First-principles data

crystal  symmetry  method  mean net atomic charge of Mg from Bader analysis [e]  mean net atomic charge of Zn from Bader analysis [e]  mean net atomic charge of Ga from Bader analysis [e]
Mg3Zn9Ga2  Immm  r²SCAN  1.58  -0.43  -0.41